Simulation summary

a-Si₃N₄ with an areal density of 4.3 per nm² for NH₂ and 4.3 per nm² for NH, reaction Ru(acac)2(CO)2 → RuC12H14O6* (in which the surface's Si-N bond parts; Ru(acac)2(CO)2 = bis(acetylacetonato)dicarbonylruthenium), cell footprint 2.33 nm² by r²SCAN+rVV10 (remark: its edge-sharing tetrahedra may be unusually reactive; one patch of a glass that a learned potential made; the slab has a lower form) => newly formed O-Si bond length in the product 1.61 Å, newly formed C-N bond length in the product 1.32 Å